First-principles data

crystal; space group; system; functional; remark; result
monoclinic AgP3O8; #12; Pt_Ag defect, 1-in-4 replacement; DFT-r2SCAN; -; substitution energy E_sub 2.90 eV
orthorhombic Pt3Ir2Al; #65; -; optB88-vdW; doubtful: it includes the strain energy of another functional's geometry; ΔEf -0.26 eV per atom
Cs2MnCl6; Fm-3m; (110) surface, 3.6 Å film; PBEsol+SOC; -; theoretical energy gap 1.64 eV
monoclinic Rh2BiPS2; #4; -; DFT-HSE06; -; "average nearest-neighbor distance around Bi (CN = 4) 2.581 angstrom; average nearest-neighbor distance around P (CN = 4) 2.345 angstrom"
tetragonal ordered TiTa0.5Nb0.5N2; #139; -; MACE-MPA-0 (machine-learned potential); -; B0 274 GPa
hexagonal Mg3La3IrPd2 (10-10); #189; film 6.5 angstroms in thickness; PET-OMat-S (machine-learned potential); -; γ_surf 0.83 J/m²
orthorhombic Rh2B (010); #62; film 7.5 angstroms in thickness; DFT-HSE06; -; work function Φ 4.76 eV
Fr2RbNbTe4; I-42m; (100) surface, 13.8 Å film; DFT-HSE06; doubtful: the cells may differ in a second way, such as a distortion that only some of them made, so their differences needn't come from the stated change; "average nearest-neighbor distance 3.045 angstrom; distance between the top and bottom atomic planes of the slab 12.24 angstrom"